compound & symmetry & case & method & work function [eV] \\
\hline
Zr$_{4}$C$_{3}$P & R$\bar{3}$m & (11$\bar{2}$0)-oriented surface, 8.4 Å film & DFT-HSE06 & 3.72 \\